Task: estimate the r²SCAN+D3(BJ) result for Cs2SrOsO6 (Fm-3m, cubic) (remark: without LO-TO splitting).
Answer: highest optical phonon frequency at Γ 828 1/cm

Q: What does r²SCAN give for SbAsV2O8 (P2, monoclinic) (remark: without LO-TO splitting)?
A: The highest optical phonon frequency at Γ is 920 1/cm.

Q: What does r²SCAN give for AuBiW2O8 (I-4, tetragonal) (remark: without LO-TO splitting)?
A: The highest optical phonon frequency at Γ is 898 1/cm.

Q: What does HISS give for TiWNbC3 (P3m1, trigonal) (remark: without LO-TO splitting)?
A: The highest optical phonon frequency at Γ is 703 1/cm.

Task: estimate the PET-OMAD-S (machine-learned potential) result for Hf2NbZn (P4/mmm, tetragonal) (remark: without LO-TO splitting).
Answer: highest optical phonon frequency at Γ 183 1/cm

Task: estimate the GGA-PBEsol result for La2Rh4NiPdB2 (I4/mmm, tetragonal) (+3% [001] uniaxial strain, lateral dimensions fixed) (remark: without LO-TO splitting).
Answer: highest optical phonon frequency at Γ 606 1/cm

Task: estimate the GGA-PBEsol result for In2ZrF6 (C2/m, monoclinic) (+2% [100] uniaxial strain, lateral dimensions fixed) (remark: without LO-TO splitting).
Answer: highest optical phonon frequency at Γ 566 1/cm

Q: What does PET-OMAD-S (machine-learned potential) give for Hf2Ge (I4/mcm) (+3% shear strain between [001] and [110]) (remark: without LO-TO splitting)?
A: The highest optical phonon frequency at Γ is 230 1/cm.